Simulation summary

## excess hydrogen atom in a-Pd₇₈Cu₆Si₁₆, mean over cells, at the highest saddle of the easiest endless path
r2SCAN meta-GGA results
remark: a learned potential made the glass
distance from H to the nearest host atom: 1.68 Å
coordination number of H: 3

## excess hydrogen atom in a-Ta₅₀N₃₂O₁₈, mean over cells, at the most stable site
r2SCAN meta-GGA results
remark: a learned potential made the glass
distance from H to the nearest host atom: 1.96 Å
coordination number of H: 2.7

## excess hydrogen atom in a-Mo₂C, mean over cells, at the highest saddle of the easiest endless path
r2SCAN meta-GGA results
remark: a learned potential made the glass
distance from H to the nearest host atom: 1.76 Å
coordination number of H: 3